First-principles data

| crystal | symmetry | theory | result |
|---|---|---|---|
| Pd12Sr | No. 139 | r2SCAN | Bader partial charge averaged over Sr sites 1.44 e; Bader partial charge averaged over Pd sites -0.12 e |
| 2H-SnS2 | No. 164 | r²SCAN+rVV10 | EFG tensor eigenvalue Vzz for Sn 1.02 ×10²¹ V/m²; Sn-site field-gradient asymmetry parameter 0.00; EFG tensor eigenvalue Vzz for S -4.88 ×10²¹ V/m²; S-site field-gradient asymmetry parameter 0.00; modulus of the sulfur nuclear quadrupole coupling e²Qq/h 8.19 MHz; highest S NQR frequency 4.10 MHz |